Task: estimate the DFT-r2SCAN result for cubic SnZnZr6 (Pm-3, No. 200).
Answer: mass density 7.03 g/cm3, formation energy ΔEcp relative to the most competing phases 44 meV/atom, atomization energy per atom 5.11 eV atom⁻¹ and total density of states (TDOS) at EF 1.02 per eV per atom